We ran LDA on Co4InTl (P-6m2) (at 4 GPa) and found that its near-Fermi-level density of states (DOS, window half-width ≈ 0.2 eV) is 1.773 states/eV per atom, its spin polarisation of the electronic states near the Fermi level is -66.27 % and its maximum site-projected spin moment is 1.257 μ_B.
We ran PBE on a sheet of MoReS2Se2 (biaxially strained in plane by +1.5%) and found that its near-Fermi-level density of states (DOS, window half-width ≈ 0.2 eV) is 0.578 states/eV per atom, its strain energy is 3.674 meV/atom and its mean normal membrane stress (tension positive) is 1.285 N/m.
We ran r2SCAN on monoclinic Ni3IrGeSi3 (No. 6) and found that its near-Fermi-level density of states (DOS, window half-width ≈ 0.2 eV) is 0.258 states/eV per atom.
We ran PBEsol on orthorhombic SnAg2Au (No. 25) (under biaxial strain of +1.6% in the (010) plane, other dimensions fixed) and found that its near-Fermi-level density of states (DOS, window half-width ≈ 0.2 eV) is 0.296 states/eV per atom, its strain energy is 6.014 meV/atom and its mean in-plane stress (negative in compression) is 3.059 GPa.
When trigonal Al2In (No. 164) is calculated with vdW-DF2 (remark: doubtful: the k-mesh, or the interpolation on it, may be too coarse), the near-Fermi-level density of states (DOS, window half-width ≈ 0.2 eV) is 0.439 states/eV per atom.
When monoclinic AgNaH2O2 (No. 6) is calculated with PBE, the near-Fermi-level density of states (DOS, window half-width ≈ 0.2 eV) is 0.045 states/eV per atom.
When ZrWMo2N4 (P-3m1) (-1.5% biaxial strain in the (11-20) plane) is calculated with PBEsol (remark: doubtful: the k-mesh, or the interpolation on it, may be too coarse), the near-Fermi-level density of states (DOS, window half-width ≈ 0.2 eV) is 0.394 states/eV per atom.
We ran RPBE on hexagonal zirconium mononitride (No. 194) and found that its near-Fermi-level density of states (DOS, window half-width ≈ 0.2 eV) is 0.279 states/eV per atom.